With HSE06 on r2SCAN geometries, we obtain for an O atom (bonded to 3 Ga at 1.89 to 1.92 Å) in amorphous InGaZnO4 quenched at 3 K/ps (undefected host, quenched structure no. 1) (remark: such values missed their lab check; a learned potential made the glass) a quadrupole coupling C_Q of ¹⁷O of 5.54 MHz.